Calculations on the thermal ALD cycle WBr5 / purge / NH3 / purge for W on W(110) (doses: 10 Pa for 2 s then 100 Pa for 10 s, with 5 s purges) with a mean-field microkinetic model on RPBE//rev-vdW-DF2 (worse than guessing on published processes) (remark: this model missed its lab check; saturation is unsure, as dense layers rebuild the surface; etching; that may be false, as this functional puts deposition too far uphill; etching may be this functional's error) yield a net growth per cycle (GPC) of W at 400 °C of -1.4 atoms/nm².